At the r²SCAN+D3(BJ)-ATM level, orthorhombic Mo3 S8 Sn1 [No. 44] shows an electronic DOS in a window of about ±0.4 eV centered on the Fermi energy of 0.192 states/eV per atom. At the r²SCAN level, orthorhombic Al2 La1 O6 Sc1 [No. 44] shows a theoretical density of 5.398 g/cm^3, a mean nearest-neighbour (NN) spacing of 1.961 angstrom, an a-axis length of 5.300 angstrom, a b lattice parameter of 7.414 angstrom, a c-axis length of 5.227 angstrom and an avg. NN distance at the Sc site (5 neighbors) of 2.177 angstrom. According to GLLB-SC, α-PbO2-type tin dioxide [No. 60] (remark: doubtful) has a reciprocal of the direction-averaged inverse hole effective mass of 1.739 m0. At the MACE-MPA-0 (machine-learned potential) level, monoclinic Ge2 Mo1 Si4 W2 [No. 8] (uniaxially strained by -4.5% along [010]) shows a total energy per atom referenced to zero strain of 33.90 meV atom⁻¹ and an applied uniaxial stress (σ > 0 for tension) of -16.31 GPa. According to optB88-vdW, orthorhombic Mn2 P2 Pt1 Ru1 [No. 31] has an electronic DOS in a window of about ±0.4 eV centered on the Fermi energy of 0.477 states/eV per atom, a spin polarization near the Fermi level of -22.00 % and a largest local magnetic moment (spin contribution) of 2.991 μB. At the r²SCAN level, cubic Ga (gallium) [No. 220] (uniaxially strained by -0.8% along [111]) shows an a-axis length of 5.977 angstrom, a theoretical density of 6.506 g/cm^3, a mean nearest-neighbour (NN) spacing of 2.785 angstrom, a shortest Ga–neighbor distance in the first coordination shell of 2.785 angstrom, a longest center-to-vertex distance in the Ga coordination polyhedron of 2.805 angstrom and a mean lateral strain ε_lat of 0.351 %. Experimentally, unstrained Ga (orthorhombic, A11, Cmce) has a density of 5.907 g/cm³. According to r²SCAN, InBNSb [P3m1] has an electronic DOS in a window of about ±0.2 eV centered on the Fermi energy of 0.116 states/eV per atom, a Hill shear modulus of 49.78 GPa, a Young's modulus E in the Hill approximation of 127.5 GPa, a C11 of 179.4 GPa, a C12 of 67.83 GPa and a C13 of 36.02 GPa. At the PBEsol level, rhombohedral In1 O3 Sc1 [No. 161] (under an applied pressure of 9 GPa) shows a ΔV/V of -4.641 %. At the r²SCAN level, monoclinic Co1 Cs1 O8 Sn3 [No. 8] shows a calculated band gap on the k-point mesh, which may exceed the true gap (0 if below 0.1 eV) of 0.49 eV. At the r²SCAN+rVV10 level, trigonal Se (selenium) [No. 152] (+1.5% biaxial strain parallel to (0001)) shows a reciprocal of the direction-averaged inverse hole effective mass of 0.399 m0, a total energy per atom referenced to zero strain of 0.563 meV atom⁻¹ and an avg. in-plane stress (+ = tension) of 0.289 GPa. As measured, unstrained Se (trigonal, P3121) has a hole mass of 1.4 m_e (density-of-states). According to r²SCAN, rhombohedral Nb2 Ni8 Ta1 Ti1 [No. 160] has a heat of formation of -0.22 eV atom⁻¹. According to r²SCAN, rock-salt ZnO [Fm-3m] (+4.5% shear strain between [110] and [001]) has a calculated energy band gap of 1.51 eV. As measured, unstrained ZnO (phase not stated) has a band gap of 3.2 eV (near room temperature). At the LDA level, tetragonal Si3 Sn1 [No. 115] shows a lowest q = 0 optical phonon frequency ν_opt (minus sign if imaginary) of 90.68 cm^-1. At the PBEsol level, tetragonal Cr1 N2 Nb1 [No. 123] (uniaxially strained by +1.5% along [100]) shows an electronic DOS in a window of about ±0.2 eV centered on the Fermi energy of 0.465 states/eV per atom, an average v_F of 5.821 10⁵ m/s, a spin polarization near the Fermi level of 5.01 %, a largest local magnetic moment (spin contribution) of 2.397 μB and an applied uniaxial stress (σ > 0 for tension) of 5.857 GPa. At the PET-OMat-S (machine-learned potential) level, FeSi-type ruthenium monosilicide (under an applied pressure of 4.5 GPa) shows a lowest q = 0 optical phonon frequency ν_opt (minus sign if imaginary) of 129.6 cm^-1. According to rev-vdW-DF2, monoclinic Mo2 S1 Te7 W2 [No. 6] (uniaxially strained by +2% along [100]) has a calculated energy band gap of 0.55 eV. According to PBEsol, Ba2ZrTiO6 [P4mm] (remark: doubtful: the cell may not be fully relaxed) has a mean nearest-neighbour (NN) spacing of 2.164 angstrom, an a-axis length of 4.091 angstrom, a c-axis length of 8.125 angstrom and a shortest Ti–X distance (X any atom) of 1.891 angstrom. According to PBEsol, CHf3O8 [R3m] has a theoretical density of 4.037 g/cm^3, a mean nearest-neighbour (NN) spacing of 1.688 angstrom, an a-axis length of 5.676 angstrom, a c-axis length of 29.88 angstrom and an avg. NN distance at the Hf site (4 neighbors) of 1.928 angstrom. According to PBE+D3, hexagonal Ga1 In1 Se1 Te1 [No. 187] (remark: doubtful) has a C44 of 8.09 GPa and a Poisson's ratio (Hill) of 0.275. According to PBEsol, tetragonal Cl1 N1 Sn2 [No. 115] has a heat of formation of -0.11 eV atom⁻¹. According to TPSS, rhombohedral Mg1 O5 Zn4 [No. 160] (remark: doubtful: it includes the strain energy of another functional's geometry) has a heat of formation of -1.68 eV atom⁻¹. According to PBEsol, TaNbC2 [P-6] (+2.4% biaxial strain in the (0001) plane) has an electronic DOS in a window of about ±0.4 eV centered on the Fermi energy of 0.560 states/eV per atom, a total energy per atom referenced to zero strain of 14.26 meV atom⁻¹ and an avg. in-plane stress (+ = tension) of 7.735 GPa. According to PBE, rhombohedral Cu5 Ta1 [No. 167] has a mean atomic volume of 13.0 A^3/atom. At the LDA level, hexagonal C2 Ge1 Si1 [No. 187] shows a calculated lowest direct band-gap energy E_dir of 1.536 eV. At the PET-MAD-S 1.6 (machine-learned potential) level, orthorhombic Si4 Ti1 W1 [No. 22] shows a mean atomic volume of 13.5 A^3/atom. According to PBEsol, trigonal C4 Cr3 Ta3 [No. 156] (remark: doubtful: it includes the strain energy of another functional's geometry) has a heat of formation of -0.27 eV atom⁻¹. According to HSE06, Al8AsPSb6 [Amm2] has a calculated energy band gap of 1.39 eV. According to r²SCAN, tetragonal Ge2 Hf1 Nb1 O8 [No. 119] has a calculated energy band gap of 0.00 eV. According to PBE, tetragonal O6 Pb1 Sn1 Zr2 [No. 123] (remark: without LO-TO splitting) has a top zone-centre optical mode of 726 cm^-1. According to LDA, a sheet of Sc2Ge2Se5 (-1% biaxial strain in its plane) (remark: doubtful) has a reciprocal of the direction-averaged inverse hole effective mass of 0.371 m0. At the PET-OMat-S (machine-learned potential) level, tetragonal HfZrO4 (HZO) [No. 88] (uniaxial strain ∥ [001]: +2.4%, transverse dimensions constant) shows a total energy per atom referenced to zero strain of 4.983 meV atom⁻¹ and an applied uniaxial stress (σ > 0 for tension) of 5.507 GPa. According to LDA, CoCdB2 [Amm2] has an electronic DOS in a window of about ±0.2 eV centered on the Fermi energy of 0.554 states/eV per atom and an average v_F of 2.987 10⁵ m/s.